An O atom (bonded to 2 Ga and 1 Zn; 3.73 Å from the defect) at interstitial H (charge +1; as a hydroxyl; nearest metals Ga at 2.5 Å, Ga at 2.6 Å, In at 2.6 Å, Ga at 2.9 Å and Zn at 3.1 Å) in glassy InGaZnO4 was studied in r²SCAN (remark: such values missed their lab check; a learned potential made the glass), where its ¹⁷O C_Q equals 4.71 MHz and its quadrupolar asymmetry parameter η_Q equals 0.64.